Calculated properties

Formula, Symmetry, System, Functional, Theoretical band gap [eV]
Ba2SeTe, Pmmn, -, SCAN, 2.0
(101) tetragonal Pt₄Ag surface, "I4/m, #87", 9.9 Å thin film, HISS+SOC, 0.0
monoclinic Cr₂AlInSe₆, "Cm, #8", -, HSE12s, 1.0
tetragonal IrCo₄Al₅, "P4/mmm, #123", -, HSE12s, 0.0